Calculated properties

Crystal; System; Theory; Remark; Result
the reaction SiH4* → SiH3* + H* on Mo(321) precovered with 10.8 F per nm²; 1.11 nm² cell; harmonic transition-state theory on optB88-vdW//rev-vdW-DF2; "the same calculation in rev-vdW-DF2 missed its lab check on clean surfaces' barriers; the layer rearranges into a higher form than its reference, and a lower one may exist; an adsorbed state may be short-lived; it may split as it lands; the saddle has no imaginary mode on a rigid slab"; "log10 of the forward rate coefficient in s⁻¹ at 200 °C 11.3; log10 of the forward rate coefficient in s⁻¹ at 300 °C 11.6; log10 of the forward rate coefficient in s⁻¹ at 400 °C 11.8"
reaction Rh(MeCp)(chd)* → Rh(MeCp)* + chd* on Rh(211) precovered with 1.7 (MeCp) per nm²; 1.78 nm² cell, chd: 1,3-cyclohexadiene; harmonic transition-state theory on optB88-vdW//rev-vdW-DF2; "the same calculation in rev-vdW-DF2 missed its lab check on clean surfaces' barriers; an adsorbed state may be short-lived; the layer has a lower arrangement that the search missed; DFT didn't follow the whole path; may be too fast, as any rise to the separated fragments isn't counted"; "log10 of the forward rate coefficient in s⁻¹ at 200 °C -2.6; log10 of the forward rate coefficient in s⁻¹ at 300 °C 0.1; log10 of the forward rate coefficient in s⁻¹ at 400 °C 2.0"
N2O* → N2* + O* on Ru(0001) precovered with 2.0 CH2CHCHCH2/nm²; surface cell area 1.02 nm²; harmonic transition-state theory on r2SCAN+rVV10//rev-vdW-DF2; the same calculation in rev-vdW-DF2 missed its lab check on clean surfaces' barriers; "log10 of the forward rate coefficient in s⁻¹ at 200 °C 11.2; log10 of the forward rate coefficient in s⁻¹ at 300 °C 11.6; log10 of the forward rate coefficient in s⁻¹ at 400 °C 11.8; log10 of the site-normalized backward rate constant in s⁻¹ at unit coverages, 300 °C -13.3; log10 of the reactive sticking coefficient at 300 °C, neglecting site blocking by the layer 0.0"
NH* dissociation into H* and N* on Ir(211) with 9.1 preadsorbed NH per nm²; surface cell area 1.09 nm²; harmonic transition-state theory on r2SCAN+rVV10//rev-vdW-DF2; "the same calculation in rev-vdW-DF2 missed its lab check on clean surfaces' barriers; the barrier may be too high, as the path starts above the reactants' lowest state; the layer rearranges into a higher form than its reference, and a lower one may exist"; "log10 of the forward rate coefficient in s⁻¹ at 200 °C 2.0; log10 of the forward rate coefficient in s⁻¹ at 300 °C 4.0; log10 of the forward rate coefficient in s⁻¹ at 400 °C 5.5"